DFT results

Compound & System & Theory & Remark & Stable charge across the gap of 4H-SiC [e] \\
\hline
near-interface C dangling bond (three C–Si back bonds) in SiO2/4H-SiC(11-20) after H addition & interface 2, 0.9 Å inside the 4H-SiC & DFT-HSE06 & one site in one model; shallow levels aren't counted; a lower structure may be missing & 0.00 \\